Computed values

## a-SiO₂ with OH coverage of 4.1 nm⁻², Si atom (in Cl3Si2; bonded to Si, and to 3 O of the surface) of the adsorbed product of the step O-H* + (O)2Si(SiCl3)Cl* → (O)3Si(SiCl3)* + HCl (earlier: Si2Cl6 binds at O-H and loses Cl as HCl, then the grafted group loses Cl as HCl to another O-H; SiCl3 = trichlorosilyl), adsorbate coverage of 0.69 per nm²
r2SCAN ΔSCF on r2SCAN+rVV10 geometries results
remark: its lab check passed, but had no case like this; one small patch, and a learned potential made the glass; the surface is metastable, as it has a lower form; the product may have lower forms
Si 2p3/2 core-level binding energy (CLBE, from the surface's pre-adsorption vacuum level, aligned to one measured peak): 108.75 eV
ΔEB(Si 2p3/2) relative to the substrate line: -0.11 eV
Si 2p3/2 BE shift from the substrate line (initial-state part only): 0.32 eV
final-state term of ΔEB(Si 2p3/2) relative to the substrate peak: -0.43 eV